{"compound": "near-surface diffusion of atomic F into the Mo(100) slab", "system": "1.3 F/nm², most stable site at depth ≤ 2.15 Å → most stable site at 2.15–4.3 Å depth", "method": "RPBE on rescaled rev-vdW-DF2 geometries", "remark": "not checked against measurements", "overall barrier (without zero-point energy) [eV]": 0.75}
{"compound": "F-terminated α-Al2O3(0001) (10.2 F/nm²)", "system": "ligand transfer F* + SiCl(CH3)3 → Cl* + SiF(CH3)3, which hands Cl to a top Al atom (originally bonded to 2 O and 2 F), lateral cell area of 1.37 nm²", "method": "ωB97M-V//r2SCAN+rVV10", "remark": "r2SCAN+rVV10 missed its lab check on barriers; a more strongly bound state lies off this path; the starting site has a lower form", "overall barrier (largest rise from any state to a later one, desorption included) [eV]": 0.94}
{"compound": "outward B diffusion at the RhSi(011) surface (MnP structure, Si termination)", "system": "in the b < a < c setting, B surface density 1.3 atoms/nm², from the most stable site in the top 2.15 Å to the most stable adsorbed site", "method": "RPBE on rescaled rev-vdW-DF2 geometries", "remark": "not checked against measurements; metastable, as a structure with a displaced host atom lies lower", "overall barrier (without zero-point energy) [eV]": 0.65}
{"compound": "C diffusion into the Al/Ru-terminated RuAl(110) surface", "system": "1.3 C/nm², most stable site at depth ≤ 2.15 Å → most stable site at 2.15–4.3 Å depth", "method": "r2SCAN+rVV10 on rescaled rev-vdW-DF2 geometries", "remark": "not checked against measurements; the slab may have a lower magnetic state", "overall barrier (without zero-point energy) [eV]": 1.66}
{"compound": "hydroxylated hexagonal La2O3(0001) surface with 10.0 OH/nm²", "system": "reaction O-H* + ZrCp(NMe2)3 → O-Zr(C5H5)(NMe2)2* + HNMe2 (first ligand exchange), 1.20 nm² slab cell", "method": "ωB97M-V//r2SCAN+rVV10", "remark": "r2SCAN+rVV10 missed its lab check on barriers; the path ends above the lowest product, and the step's own rise may be far lower", "overall barrier (largest rise from any state to a later one, desorption included) [eV]": 0.56}
{"compound": "hydroxylated bixbyite In2O3(111) with 3.4 bridging OH per nm²", "system": "etch step *In + *OH + HF(g) + H2O(g) → *In-F + H2O(g) + H2O(g) (HF turning OH into H2O, with H2O as the proton's relay), periodic slab with a lateral area of 1.78 nm²", "method": "HSE06-D3(BJ)//r2SCAN+rVV10", "remark": "not checked against measurements; a higher saddle may lie on the way; includes a rearrangement after desorption; no saddle was found; the barrier from the intact adsorbed state is unknown", "overall barrier (largest rise from any state to a later one, desorption included) [eV]": 1.86}
{"compound": "a-InGaZnO4 surface, OH coverage 6.9 nm⁻²", "system": "reaction O-H* + Ta(NMe2)5 → O-Ta(NMe2)4* + HNMe2 (first ligand exchange), 1.16 nm² slab cell", "method": "rev-vdW-DF2//r2SCAN+rVV10", "remark": "r2SCAN+rVV10 missed its lab check on barriers; a barrierless path may exist; one patch of a glass that a learned potential made; other bonds change too; the saddle may be that of another motion", "overall barrier (largest rise from any state to a later one, desorption included) [eV]": 0.44}
{"compound": "hydroxylated β-Ga2O3(010) with 5.8 terminal and 5.8 bridging OH/nm²", "system": "reaction O-H* + GaBr3 → O-GaBr2* + HBr (first ligand exchange), 1.37 nm² slab cell", "method": "rev-vdW-DF2//r2SCAN+rVV10", "remark": "r2SCAN+rVV10 missed its lab check on barriers; a lower path may exist; the path ends above the lowest product, and the step's own rise may be far lower; the saddle may be that of another motion", "overall barrier (largest rise from any state to a later one, desorption included) [eV]": 1.16}
{"compound": "outward migration of oxygen at the Ni/Si-terminated (010) surface of NiSi", "system": "b < a < c, 1.7 × 10¹⁴ cm⁻² O, initial state the most stable site at 2.15–4.3 Å, final state the most stable site up to 2.15 Å deep", "method": "rev-vdW-DF2", "remark": "not checked against measurements; metastable, as a structure with a displaced host atom lies lower; the saddle leads to a state with a displaced host atom", "overall barrier (without zero-point energy) [eV]": 0.22}
{"compound": "subsurface O migration toward the Si-terminated (112) surface of tetragonal-phase WSi2", "system": "4 O adatoms per cell (4.8 per nm²), the least tightly bound one going from its lowest-energy absorbed state 2.15–4.3 Å deep to the lowest-energy one up to 2.15 Å deep, the rest staying on the surface", "method": "r2SCAN+rVV10 on rescaled rev-vdW-DF2 geometries", "remark": "not checked against measurements; a lower route may have been missed", "overall barrier (without zero-point energy) [eV]": 0.76}
{"compound": "(-111) surface of HfF4", "system": "ligand transfer F* + AlCl(CH3)2 → Cl* + AlF(CH3)2, which hands Cl to a top Hf atom (originally bonded to 6 F), lateral cell area of 1.78 nm²", "method": "rev-vdW-DF2//r2SCAN+rVV10", "remark": "r2SCAN+rVV10 missed its lab check on barriers; a higher saddle may lie on the way; a lower path may exist; a more strongly bound state lies off this path", "overall barrier (largest rise from any state to a later one, desorption included) [eV]": 1.35}